[DFT-PBEsol] 211 MAX phase AlCZr2 (20-21) surface: surface energy γ = 1.95 J m⁻²
[DFT-r2SCAN] tetragonal BiPd2Th2 (P4/mbm): formation enthalpy = -0.85 eV atom⁻¹
[r2SCAN+rVV10] half-Heusler RhScTe: calculated minimum direct band gap = 0.86 eV
[r2SCANh] triclinic BiIr6O36Y17 (P1): formation enthalpy = -2.97 eV atom⁻¹
[r2SCAN+rVV10] wulfenite (MoO4Pb) (I4_1/a): compression modulus = 80 GPa; vs expt.: bulk modulus 64 GPa (scheelite, 298 K, isothermal, K' fixed at 4, high-pressure X-ray diffraction)
[r2SCAN+rVV10] orthorhombic C4N10O2 (P2_12_12_1): density = 1.92 g/cm^3, energy above the lowest-energy combination of other phases = 818 meV per atom, cohesive energy (E_coh) = 4.75 eV atom⁻¹
[the study of a defect (r2SCAN, along one configuration coordinate)] Cu2ZnSiTe3S (Cm), Bi on Si's site: full width at half maximum of the defect emission at 300 K = 0.21 eV, defect electron-phonon coupling strength (Huang-Rhys S) = 7.9
[DFT-r2SCAN] CaAg2Ga (Pnma): density = 6.52 g/cm^3, energy above the lowest-energy combination of other phases = 20 meV per atom, cohesive energy (E_coh) = 2.99 eV atom⁻¹, DOS(E_F) = 0.31 per eV per atom
[r2SCANh] orthorhombic GaLa3O6 (Cmc2_1): calculated minimum direct band gap = 5.43 eV, density = 6.15 g/cm^3, energy above the lowest-energy combination of other phases = -6 meV per atom
[DFT-r2SCAN] tetragonal Cr2SiV (P4_2/mmc): mean atomic volume = 11.7 Å³ per atom
[r2SCAN+rVV10] orthorhombic N4Y3Zr (Cmmm): magnetization M = 0.00 μ_B/atom
[r2SCAN+rVV10] tetragonal Ga7GeSr2 (P-4m2): rigidity modulus = 29 GPa, Young modulus = 74 GPa
[r2SCAN+rVV10] hexagonal Ga3Y (10-12) surface (P6_3/mmc): vacuum work function = 3.78 eV
[DFT-r2SCAN] hexagonal NPbZr2 (P6_3/mmc): compression modulus = 136 GPa
[r2SCAN+rVV10] orthorhombic La2NiSb (Pnma): site magnetic moment (max.) = 0.06 Bohr magnetons, saturation magnetisation μ_0M_s = 0.00 T, absolute value of the spin polarization at E_F = 0.00 %
[DFT-r2SCAN] cubic Laves phase CaPt2: compression modulus = 148 GPa
[r2SCAN+U+rVV10] tetragonal GaMoO4 (I4_1md): site magnetic moment (max.) = 0.54 Bohr magnetons, saturation magnetisation μ_0M_s = 0.00 T, energy gain of the FM state over the most stable alternative spin configuration = -10 meV per magnetic atom
[DFT-r2SCAN] monoclinic GeSiTe3 (P2_1/c): mean atomic volume = 36.4 Å³ per atom
[r2SCAN+rVV10] monoclinic B2Na2O10TeY2 (P2_1/c): formation enthalpy = -2.69 eV atom⁻¹
[DFT-HSE06] monoclinic O4RaSr (C2/m): calculated minimum direct band gap = 4.86 eV
[DFT-r2SCAN] hexagonal N4Nb3Zr (P-6m2): rigidity modulus = 191 GPa, Young modulus = 474 GPa
[DFT-r2SCAN] monoclinic Ca2Ga2GeO7 (P2_1): density = 4.16 g/cm^3, energy above the lowest-energy combination of other phases = 23 meV per atom, cohesive energy (E_coh) = 5.29 eV atom⁻¹
[DFT-HSE06] triclinic BNdO3 (remark: 4f levels left out): calculated energy gap = 6.80 eV
[G0W0@r2SCAN (with r2SCAN's spin-orbit coupling added)] CuPt-ordered GaAs0.5P0.5: calculated direct bandgap E_g,dir (G0W0 with SOC) = 1.95 eV, calculated energy difference between the lowest direct and fundamental quasiparticle gaps (G₀W₀ including spin–orbit coupling) = 0.00 eV
[r2SCAN+rVV10] monoclinic Au5Sn7 (C2/m): density = 10.55 g/cm^3, cohesive energy (E_coh) = 3.67 eV atom⁻¹, DOS(E_F) = 0.36 per eV per atom
[r2SCAN+rVV10] monoclinic Mg6SrZn3 (P2_1/m): formation enthalpy = -0.09 eV atom⁻¹
[r2SCAN+rVV10] monoclinic HP8Zr24 (11-1) surface (P2): surface energy γ = 2.08 J m⁻²
[DFT-r2SCAN] orthorhombic Co3Fe3Ge2 (001) surface (Pmmm): vacuum work function = 4.36 eV
[r2SCAN+rVV10] tetragonal In6PrPt2Sn (I4/mmm): density = 9.56 g/cm^3, energy above the lowest-energy combination of other phases = 1 meV per atom, DOS(E_F) = 0.33 per eV per atom
[HSEsol] Sr8Ta15PO48 (P1): calculated energy gap = 4.59 eV
[DFT-r2SCAN] tetragonal NbTe4Zr4 (110) surface (I4/m): surface energy γ = 0.41 J m⁻²
[r2SCAN+rVV10] rhombohedral K2Si (01-18) surface (R-3m): vacuum work function = 2.26 eV